Calculated properties

We ran BEEF-vdW on CuMgP₂O₇ (C2/c, #15) (remark: doubtful: the gap is so narrow that the bands may be inverted) and found that its electron effective mass m* is 1.54 m₀.
When AuS<sub>3</sub>ThTl (Cmcm) is calculated with GGA-PBEsol, the electron effective mass m* is 0.53 m₀.
We ran BEEF-vdW on Ba<sub>3</sub>Bi<sub>2</sub>Na<sub>3</sub>Sb (P-62m) and found that its electron effective mass m* is 0.10 m₀.
We ran mTASK on MgAl2SnAs4 (I-42m) and found that its electron effective mass m* is 0.37 m₀.
When FeGaH<sub>6</sub>K (C2) is calculated with LDA, the electron effective mass m* is 1.20 m₀.
When ordered MgS₀.₂Te₀.₆Se₀.₂ (Cm, monoclinic) is calculated with TASK, the electron effective mass m* is 0.46 m₀.
We ran WC on carbon dioxide (CO<sub>2</sub>) (C2) and found that its electron effective mass m* is 1.88 m₀.
When potassium hexafluorohafnate (K<sub>2</sub>HfF<sub>6</sub>) (P-62m) is calculated with HSE, the electron effective mass m* is 0.62 m₀.